DFT results

Crystal & Symmetry & Case & Method & Remark & Shortest distance between two atoms [Å] \\
\hline
Ga₂SeS & Pmn2₁ & (100) surface, film 9.3 angstroms in thickness & r2SCAN & doubtful & 2.171 \\
HfWO₄ & P2₁ & - & PBEsol & - & 2.002 \\